Compound & Case & Theory & Remark & Highest Γ-point phonon frequency [1/cm] \\
\hline
tetra-auricupride (CuAu) & (001)-plane biaxial strain: +0.5% & DFT-PBEsol & without LO-TO splitting & 203 \\